| Compound | Space group | Theory | Result |
|---|---|---|---|
| TiTaMoGa | P4mm, #99 | r2SCAN meta-GGA | bare Drude plasma energy 3.11 eV; minimum unscreened ħω_p over polarizations 3.03 eV; energy of the lowest plasmon mode 20.43 eV; solar absorptance αs (opaque) 43 %; visible light transmission (VLT) through a 10 nm film 15 %; hyperbolic bandwidth 0.00 eV |
| Sc5Ir2Au2 | Cmce, #64 | r2SCAN meta-GGA | bare Drude plasma energy 2.77 eV; minimum unscreened ħω_p over polarizations 1.99 eV; energy of the lowest plasmon mode 11.35 eV; plasmonic quality factor −ε1/ε2 at 633 nm 0.20; solar absorptance αs (opaque) 42 %; visible light transmission (VLT) through a 10 nm film 28 % |
| Ba2Mg4In3Ga | P-4m2, #115 | r2SCAN meta-GGA | bare Drude plasma energy 4.50 eV; minimum unscreened ħω_p over polarizations 3.90 eV; energy of the lowest plasmon mode 10.27 eV; plasmonic quality factor −ε1/ε2 at 633 nm 0.14; solar absorptance αs (opaque) 39 %; visible light transmission (VLT) through a 10 nm film 32 % |
| Ta6VOs | I4/mmm, #139 | r2SCAN meta-GGA | bare Drude plasma energy 5.66 eV; minimum unscreened ħω_p over polarizations 4.43 eV; energy of the lowest plasmon mode 22.58 eV; plasmonic quality factor −ε1/ε2 at 633 nm 0.03; solar absorptance αs (opaque) 38 %; visible light transmission (VLT) through a 10 nm film 22 % |
| MnAgZn | P4/nmm, #129 | r2SCAN meta-GGA | bare Drude plasma energy 5.41 eV; minimum unscreened ħω_p over polarizations 5.35 eV; energy of the lowest plasmon mode 11.20 eV; plasmonic quality factor −ε1/ε2 at 633 nm 0.62; solar absorptance αs (opaque) 33 %; visible light transmission (VLT) through a 10 nm film 35 % |
| Ti2Ag | I4/mmm, #139 | r2SCAN meta-GGA | bare Drude plasma energy 3.95 eV; minimum unscreened ħω_p over polarizations 3.67 eV; energy of the lowest plasmon mode 11.07 eV; plasmonic quality factor −ε1/ε2 at 633 nm 0.04; solar absorptance αs (opaque) 40 %; visible light transmission (VLT) through a 10 nm film 16 % |
| CaMg3 | Cmcm, #63 | r2SCAN meta-GGA | bare Drude plasma energy 5.04 eV; minimum unscreened ħω_p over polarizations 4.55 eV; energy of the lowest plasmon mode 10.27 eV; plasmonic quality factor −ε1/ε2 at 633 nm 2.1; solar absorptance αs (opaque) 17 %; visible light transmission (VLT) through a 10 nm film 40 % |
| BaNiSn3 | Pmn21, #31 | r2SCAN meta-GGA | bare Drude plasma energy 1.85 eV; minimum unscreened ħω_p over polarizations 1.51 eV; energy of the lowest plasmon mode 11.51 eV; plasmonic quality factor −ε1/ε2 at 633 nm 0.34; solar absorptance αs (opaque) 39 %; visible light transmission (VLT) through a 10 nm film 24 % |
| Ba5Mg4Au4 | I4/m, #87 | r2SCAN meta-GGA | bare Drude plasma energy 2.91 eV; minimum unscreened ħω_p over polarizations 2.55 eV; energy of the lowest plasmon mode 7.87 eV; plasmonic quality factor −ε1/ε2 at 633 nm 0.75; solar absorptance αs (opaque) 35 %; visible light transmission (VLT) through a 10 nm film 37 % |
| NiCuZn5 | P4/mmm, #123 | r2SCAN meta-GGA | bare Drude plasma energy 8.17 eV; minimum unscreened ħω_p over polarizations 7.80 eV; energy of the lowest plasmon mode 12.57 eV; plasmonic quality factor −ε1/ε2 at 633 nm 1.3; solar absorptance αs (opaque) 23 %; visible light transmission (VLT) through a 10 nm film 35 % |
| Ta4CoNi | P4/mcc | r2SCAN meta-GGA | bare Drude plasma energy 3.44 eV; minimum unscreened ħω_p over polarizations 3.34 eV; energy of the lowest plasmon mode 20.52 eV; plasmonic quality factor −ε1/ε2 at 633 nm 0.07; solar absorptance αs (opaque) 38 %; visible light transmission (VLT) through a 10 nm film 18 % |
| SrIr2Sn2 | I4/mmm | r2SCAN meta-GGA | bare Drude plasma energy 4.93 eV; minimum unscreened ħω_p over polarizations 4.71 eV; energy of the lowest plasmon mode 14.50 eV; solar absorptance αs (opaque) 43 %; visible light transmission (VLT) through a 10 nm film 28 %; hyperbolic bandwidth 0.00 eV |